First-principles data

crystal; symmetry; system; theory; remark; result; experiment
Cs2O8IBr; I-4m2; +1.5% biaxial strain in the (001) plane; r2SCAN meta-GGA; -; "a-axis length 5.963 Å; lattice parameter c 14.61 Å; density 3.840 g cm⁻³; ⟨d_NN⟩ 1.936 Å; min. I–1NN distance 1.775 Å; maximum first-shell bond length around iodine 1.775 Å"; -
Ga2Se2Te; R-3m; biaxial ε_∥ = +0.5%, (0001) plane; r2SCAN+rVV10; -; "a-axis length 3.794 Å; lattice parameter c 28.56 Å; density 5.946 g cm⁻³; ⟨d_NN⟩ 2.595 Å; min. Te–1NN distance 2.970 Å; maximum first-shell bond length around tellurium 2.970 Å"; -
ordered CdS0.25Se0.75; R3m; -; HSE06 hybrid DFT; -; "a-axis length 4.297 Å; lattice parameter c 42.16 Å; density 5.311 g cm⁻³; ⟨d_NN⟩ 2.616 Å; min. Se–1NN distance 2.646 Å; maximum first-shell bond length around selenium 2.662 Å"; -
CsNaSeF6; P312; biaxial ε_∥ = -1%, (0001) plane; r2SCAN meta-GGA; -; "a-axis length 5.707 Å; lattice parameter c 6.393 Å; density 3.213 g cm⁻³; ⟨d_NN⟩ 2.102 Å; min. Cs–1NN distance 3.000 Å; maximum first-shell bond length around cesium 3.000 Å"; -
rhombohedral WS2; -; biaxial ε_∥ = +1.2%, (0001) plane; rev-vdW-DF2; -; "a-axis length 3.212 Å; lattice parameter c 18.41 Å; density 7.510 g cm⁻³; ⟨d_NN⟩ 2.425 Å; min. W–1NN distance 2.425 Å; maximum first-shell bond length around tungsten 2.426 Å"; unstrained WS2 (3R, R3m): a = 3.149, c = 18.434 Å, density 7.73 g/cm³
Nb2Ru; P-3m1; at 2 GPa; r2SCAN meta-GGA; -; "a-axis length 4.514 Å; lattice parameter c 5.515 Å; density 9.790 g cm⁻³; ⟨d_NN⟩ 2.741 Å; min. Nb–1NN distance 2.733 Å; maximum first-shell bond length around niobium 2.782 Å"; -
HgSiF6; R-3; -; r2SCAN meta-GGA; -; "a-axis length 5.005 Å; lattice parameter c 13.78 Å; density 5.709 g cm⁻³; ⟨d_NN⟩ 1.772 Å"; -
Ge2SiC; Pmm2; -; r2SCAN meta-GGA; doubtful: the k-mesh, or the interpolation on it, may be too coarse; "a-axis length 3.198 Å; b lattice parameter 3.767 Å; lattice parameter c 5.290 Å; density 4.830 g cm⁻³; ⟨d_NN⟩ 2.067 Å; min. Si–1NN distance 1.901 Å"; -
CaMgIn; P4/nmm; at 4 GPa; r2SCAN meta-GGA; -; "a-axis length 4.349 Å; lattice parameter c 8.087 Å; density 3.891 g cm⁻³; ⟨d_NN⟩ 3.029 Å; min. Ca–1NN distance 3.187 Å; maximum first-shell bond length around calcium 3.914 Å"; -
HgSnSe; P3m1; -; DFT (PBEsol); -; "a-axis length 4.135 Å; lattice parameter c 5.341 Å; density 8.361 g cm⁻³; ⟨d_NN⟩ 2.909 Å"; -
V6Pd2CuAu; Amm2; uniaxially strained by -2% along [001]; r2SCAN meta-GGA; -; "a-axis length 4.304 Å; b lattice parameter 4.307 Å; lattice parameter c 14.86 Å; density 9.390 g cm⁻³; ⟨d_NN⟩ 2.573 Å; min. Cu–1NN distance 2.636 Å"; -
ordered AlP0.6As0.4; R3m; biaxial ε_∥ = -2.4%, (0001) plane; r2SCAN meta-GGA; -; "a-axis length 3.832 Å; lattice parameter c 48.69 Å; density 3.038 g cm⁻³; ⟨d_NN⟩ 2.364 Å; min. As–1NN distance 2.393 Å; maximum first-shell bond length around arsenic 2.446 Å"; -